DFT results

Zr₃Cr₈Al (space group P3m1, trigonal), neutral chromium-site vacancy (site 2 of 4), 36-atom cell, μi = μi(pure element) / DFT (r2SCAN) / formation energy E_f: 1.67 eV